Calculated properties

crystal; space group; case; theory; remark; result
trigonal Mg₂Al₂S₅; P3̄m1; substitutional Be impurity at the Al site; r2SCAN+rVV10 with HSE06 band edges; further charges may be stable; "(-/0) thermodynamic transition level above the valence band edge 0.74 eV; (-/0) thermodynamic transition level below the conduction band edge 2.19 eV"
rhombohedral ordered MgBr₀.₅Cl₁.₅; R3̄m; Mg vacancy defect, crystallographic site 3a located at 0, 0, 0; HSE06; -; "(2-/-) thermodynamic transition level above the valence band edge 1.55 eV; (2-/-) thermodynamic transition level below the conduction band edge 4.97 eV"
monoclinic In₃AsSe₃; Cm; As vacancy defect; r2SCAN+rVV10 with HSE06 band edges; further charges may be stable; "(-/0) thermodynamic transition level above the valence band edge 0.35 eV; (-/0) thermodynamic transition level below the conduction band edge 0.56 eV"
tetragonal MgGa₂SiN₄; I4̄2m; substitutional P impurity at the Si site; r2SCAN with HSE06 band edges; -; "(0/+) thermodynamic transition level above the valence band edge 4.15 eV; (0/+) thermodynamic transition level below the conduction band edge 0.05 eV"
Mg2Cd3Se5; I-4m2; Li on Mg's site; r2SCAN+rVV10 with HSE06 band edges; further charges may be stable; "(-/0) thermodynamic transition level above the valence band edge 0.40 eV; (-/0) thermodynamic transition level below the conduction band edge 1.85 eV"
monoclinic Lu(SeO₃)F; P2₁/m; O interstitial; HSE06; -; "(2-/0) thermodynamic transition level above the valence band edge 3.35 eV; (2-/0) thermodynamic transition level below the conduction band edge 2.07 eV"
SrBiS2F; P4/nmm; S vacancy, site 2c at 0.25 0.25 0.81; DD-RSH-CAM; "further charges may be stable; By its imaginary polar vibration the perfect crystal would distort at 0 K, and these numbers are for the undistorted form"; "(+/2+) thermodynamic transition level above the valence band edge 1.17 eV; (+/2+) thermodynamic transition level below the conduction band edge 0.00 eV; (0/+) thermodynamic transition level above the valence band edge 1.17 eV; (0/+) thermodynamic transition level below the conduction band edge 0.00 eV"
orthorhombic Ba₂Sn; Pnma; Sn vacancy defect; r2SCAN with HSE06 band edges; further charges may be stable; "(+/2+) thermodynamic transition level above the valence band edge 0.34 eV; (+/2+) thermodynamic transition level below the conduction band edge 0.02 eV; (0/+) thermodynamic transition level above the valence band edge 0.36 eV; (0/+) thermodynamic transition level below the conduction band edge 0.01 eV"
tetragonal Al₂S₃ (aluminium sulfide); I4₁/amd; S interstitial; r2SCAN with HSE06 band edges; further charges may be stable; "(2-/0) thermodynamic transition level above the valence band edge 2.36 eV; (2-/0) thermodynamic transition level below the conduction band edge 0.23 eV"
orthorhombic SrBi₂Nb₂O₉ (strontium bismuth niobate); Cmc2₁; substitutional Li impurity at the Sr site; r2SCAN with HSE06 band edges; further charges may be stable; "(-/+) thermodynamic transition level above the valence band edge 0.76 eV; (-/+) thermodynamic transition level below the conduction band edge 2.88 eV"
akimotoite (magnesium metasilicate); -; substitutional P impurity at the Si site; r2SCAN with HSE06 band edges; -; "(-/+) thermodynamic transition level above the valence band edge 5.99 eV; (-/+) thermodynamic transition level below the conduction band edge 2.14 eV"
2H-tungsten disulphide; -; pair made of a H interstitial and a S vacancy defect; r2SCAN; -; "(0/+) thermodynamic transition level above the valence band edge 0.12 eV; (-/0) thermodynamic transition level above the valence band edge 0.73 eV"
alpha-quartz silicon dioxide; P3₂21; pair made of a Cu interstitial and a substitutional Mg impurity at the Si site; PBE0; "Mg_Si–Cu_i(+1) can rearrange into a lower defect; Mg_Si–Cu_i(0) can rearrange into a lower defect; Mg_Si–Cu_i can rearrange into a lower defect"; (0/+) thermodynamic transition level above the valence band edge 1.56 eV
AlN (aluminum nitride); -; pair made of a substitutional S impurity at the N site and a substitutional C impurity at the N site; HSE06; at or just beyond a band edge in HSE06; "(-/0) thermodynamic transition level above the valence band edge 5.70 eV; (-/0) thermodynamic transition level below the conduction band edge -0.10 eV"
orthorhombic Si₂N₂O (disilicon dinitride oxide); Cmc2₁; pair made of a substitutional P impurity at the Si site and a substitutional B impurity at the Si site; r2SCAN; "some electrons of B_Si–P_Si(-4) may be the host's own; B_Si–P_Si(-4) may not be converged; the host may rearrange around B_Si–P_Si(-4)"; (4-/2-) thermodynamic transition level above the valence band edge 5.84 eV
K2NiF4-type calcium orthogermanate; I4/mmm; O interstitial; HSE06; -; "(+/2+) thermodynamic transition level above the valence band edge 0.12 eV; (+/2+) thermodynamic transition level below the conduction band edge 4.97 eV; (0/+) thermodynamic transition level above the valence band edge 0.51 eV; (0/+) thermodynamic transition level below the conduction band edge 4.57 eV; (2-/0) thermodynamic transition level above the valence band edge 2.83 eV; (2-/0) thermodynamic transition level below the conduction band edge 2.25 eV"
triclinic CeHf₃O₈; P1; Hf vacancy defect, crystallographic site 1a located at 0.48, 0.51, 0.95; r2SCAN with HSE06 band edges; -; "(0/+) thermodynamic transition level above the valence band edge 1.37 eV; (0/+) thermodynamic transition level below the conduction band edge 2.29 eV; (-/0) thermodynamic transition level above the valence band edge 1.54 eV; (-/0) thermodynamic transition level below the conduction band edge 2.12 eV; (2-/-) thermodynamic transition level above the valence band edge 1.60 eV; (2-/-) thermodynamic transition level below the conduction band edge 2.05 eV"
AuAsOS; P21; O vacancy, site 2a at 0.08 -0.08 0.47; DD-RSH-CAM; further charges may be stable; "(+/2+) thermodynamic transition level above the valence band edge 0.70 eV; (+/2+) thermodynamic transition level below the conduction band edge 2.86 eV; (0/+) thermodynamic transition level above the valence band edge 0.93 eV; (0/+) thermodynamic transition level below the conduction band edge 2.63 eV"
orthorhombic C₆H₄Ag₂N₈; Pna2₁; Ag vacancy defect, crystallographic site 4a located at 0.15, 0.79, 0.39; r2SCAN+rVV10 with HSE06 band edges; further charges may be stable; "(-/0) thermodynamic transition level above the valence band edge 1.38 eV; (-/0) thermodynamic transition level below the conduction band edge 1.47 eV"
MgCdSe2; P-4m2; Se on Cd's site; HSE06; further charges may be stable; "(+/2+) thermodynamic transition level above the valence band edge 0.32 eV; (+/2+) thermodynamic transition level below the conduction band edge 2.17 eV; (0/+) thermodynamic transition level above the valence band edge 0.70 eV; (0/+) thermodynamic transition level below the conduction band edge 1.80 eV; (2-/0) thermodynamic transition level above the valence band edge 2.05 eV; (2-/0) thermodynamic transition level below the conduction band edge 0.45 eV"
triclinic La₂W₂O₉; P1̄; substitutional Mg impurity at the La site, Wyckoff position 2i (0.34, 0.85, 0.74); r2SCAN with HSE06 band edges; further charges may be stable; "(+/3+) thermodynamic transition level above the valence band edge 0.89 eV; (+/3+) thermodynamic transition level below the conduction band edge 3.60 eV; (-/0) thermodynamic transition level above the valence band edge 1.22 eV; (-/0) thermodynamic transition level below the conduction band edge 3.27 eV"
rhombohedral La₆WO₁₂; R3̄; La interstitial; DD-RSH-CAM; -; "(2+/3+) thermodynamic transition level above the valence band edge 3.55 eV; (2+/3+) thermodynamic transition level below the conduction band edge 2.13 eV"
monoclinic Zn₂WO₄; C2/c; W on the Zn site; HSE06; -; "(-/0) thermodynamic transition level above the valence band edge 1.64 eV; (-/0) thermodynamic transition level below the conduction band edge 0.23 eV; (3-/-) thermodynamic transition level above the valence band edge 1.76 eV; (3-/-) thermodynamic transition level below the conduction band edge 0.11 eV; (4-/3-) thermodynamic transition level above the valence band edge 1.83 eV; (4-/3-) thermodynamic transition level below the conduction band edge 0.04 eV"
CdGaPS; R3m; C on P's site; HSE06; -; "(-/0) thermodynamic transition level above the valence band edge 0.06 eV; (-/0) thermodynamic transition level below the conduction band edge 2.07 eV"